Simulation summary

In1 S6 Sc3 (space group R3), As replacing S (AsS) (site 2 of 2), site fraction 1/24; r²SCAN; total spin magnetic moment of the cell: 1 μB; highest spin moment of any atom: 0.448 μB
C2 Cr1 V2 (space group Cmc21); r²SCAN; calculated density: 6.253 g/cm3; mean nearest-neighbour (NN) spacing: 1.986 angstrom; a-axis lattice constant: 2.890 angstrom; length of lattice vector c: 7.055 angstrom; average distance from Cr to its 4 nearest neighbors: 2.080 angstrom; average distance from V to its 4 nearest neighbors: 2.054 angstrom
(100)-oriented O3 V1 Zn1 surface (space group Pnma), t_film = 7.7 Å; r²SCAN; E_surf: 1.0 J m⁻²
Ba2 O5 W1 (space group Pnma), P replacing O (PO) (site 3 of 4), site fraction 1/20; GGA-PBEsol (remark: doubtful); total spin magnetic moment of the cell: 0.500 μB; highest spin moment of any atom: 0.215 μB